Q: What does LDA give for an O dopant on a N site in rhombohedral TiTaCN (R3m) (25% O)?
A: The density of states within about 0.4 eV of the Fermi level is 0.317 states/eV per atom.

Task: estimate the PBEsol+D3(BJ) result for a (11-20) slab of trigonal CdZnS₂ (cadmium zinc sulfide) (P3m1) (3.9 Å film).
Answer: electron affinity 3.45 eV